Simulation summary

At the r2SCAN-D4//ωB97X-D3(BJ) level, electron-impact cracking of GeH$_{3}$(NCO) gas to GeH$_{2}$(NCO)⁺ + H + 2e⁻ (remark: not checked against measurements) shows a thermochemical threshold energy at 0 K of 11.29 eV.
At the B2GP-PLYP-D3(BJ)//ωB97X-D3(BJ) level, the gas-phase dissociative ionization e⁻ + TiCl(NH2)2 → Ti(NH2)2⁺ + Cl + 2 e⁻ (remark: not checked against measurements) shows a thermochemical threshold energy at 0 K of 11.40 eV.
At the ωB97M-V//ωB97X-D3(BJ) level, the gas-phase dissociative electron attachment e⁻ + GeMe3(O2CH) → GeMe2(O2CH)⁻ (rearranged) + CH3 (remark: not checked against measurements) shows a thermochemical threshold energy at 0 K of 1.37 eV.
At the PBE0-D3(BJ)//ωB97X-D3(BJ) level, the gas-phase dissociative electron attachment e⁻ + Rh(CO)(NH3) → Rh(NH3)⁻ + CO (remark: not checked against measurements) shows a thermochemical threshold energy at 0 K of 2.46 eV.
At the r2SCAN-D4//ωB97X-D3(BJ) level, the gas-phase dissociative ionization e⁻ + NbF4(NHMe) → NbF4 + NHMe⁺ (rearranged) + 2 e⁻ (remark: not checked against measurements) shows a thermochemical threshold energy at 0 K of 9.50 eV.
At the PBE0-D3(BJ)//ωB97X-D3(BJ) level, the gas-phase dissociative ionization e⁻ + TiMeCl → TiMe + Cl⁺ + 2 e⁻ (remark: not checked against measurements) shows a thermochemical threshold energy at 0 K of 17.84 eV.
According to B2GP-PLYP-D3(BJ)//ωB97X-D3(BJ), the gas-phase dissociative electron attachment e⁻ + AsH2(OMe) → AsH2 + OCH3⁻ (remark: not checked against measurements) has a thermochemical threshold energy at 0 K of 1.33 eV.
At the r2SCAN-D4//ωB97X-D3(BJ) level, the gas-phase dissociative electron attachment e⁻ + SnMe3(SiCl3) → SnMe2(SiCl3)⁻ + CH3 (remark: not checked against measurements) shows a thermochemical threshold energy at 0 K of 0.08 eV.
At the CCSD(T)//ωB97X-D3(BJ) level, the gas-phase dissociative ionization e⁻ + CH2NHMe → CH2=NH⁺ + CH3 + 2 e⁻ (parent molecule: methylaminomethyl radical) (remark: not checked against measurements) shows a thermochemical threshold energy at 0 K of 10.67 eV.
At the B2GP-PLYP-D3(BJ)//ωB97X-D3(BJ) level, gas-phase NH$_{2}$⁺ formation via e⁻ + As(NH$_{2}$)$_{3}$ → As(NH$_{2}$)$_{2}$ + NH$_{2}$⁺ + 2e⁻ (remark: not checked against measurements) shows a thermochemical threshold energy at 0 K of 14.04 eV.
According to ωB97M-V//ωB97X-D3(BJ), the gas-phase ion-pair formation e⁻ + ZnMe(StBu) → ZnMe⁺ + StBu⁻ + e⁻ (remark: not checked against measurements) has a thermochemical threshold energy at 0 K of 8.71 eV.
At the CCSD(T)//ωB97X-D3(BJ) level, gas-phase NH$_{2}$⁺ formation via e⁻ + Rh(NH$_{2}$)$_{3}$ → Rh(NH$_{2}$)$_{2}$ + NH$_{2}$⁺ + 2e⁻ (remark: not checked against measurements) shows a thermochemical threshold energy at 0 K of 14.11 eV.
At the ωB97M-V//ωB97X-D3(BJ) level, the gas-phase dissociative electron attachment e⁻ + Hf(NMe2)2(OEt) → Hf(NMe2)(OEt)⁻ + NMe2 (remark: not checked against measurements) shows a thermochemical threshold energy at 0 K of 3.61 eV.
According to r2SCAN-D4//ωB97X-D3(BJ), the gas-phase dissociative electron attachment e⁻ + SiH2Et → SiHEt + H⁻ (remark: not checked against measurements) has a thermochemical threshold energy at 0 K of 2.41 eV.
At the PBE0-D3(BJ)//ωB97X-D3(BJ) level, electron-impact dissociative attachment of CF$_{3}$NO gas forming CF$_{2}$NO and F⁻ (parent molecule: trifluoronitrosomethane) (remark: not checked against measurements) shows a thermochemical threshold energy at 0 K of 0.74 eV.
According to PBE0-D3(BJ)//ωB97X-D3(BJ), the gas-phase dissociative electron attachment e⁻ + Hf(NH2)(NMe2) → Hf(NMe2) + NH2⁻ (remark: not checked against measurements) has a thermochemical threshold energy at 0 K of 3.79 eV.